Calculated properties

the Ti-In compound Ti3In (No. 221) was studied in PET-OMat-S (machine-learned potential) (remark: without LO-TO splitting), where its highest zone-center phonon equals 236 cm-1.

Within PET-OMat-S (machine-learned potential), potassium lithium niobium oxide (KLiNb2O6) (No. 160) (+1.6% biaxial strain parallel to (0001), zero out-of-plane strain) is found to have an energy relative to the unstrained cell of 3.258 meV/atom and a mean in-plane stress, positive in tension of 1.840 GPa.

Within GLLB-SC, PbMgSSe (No. 25) (remark: doubtful) is found to have a hole mass (harmonic mean over directions) of 0.700 m_e.

the Ni-Cu-Zn compound NiCuZn2 (No. 47) was studied in GGA-PBE, where its volume equals 13 Å³/atom.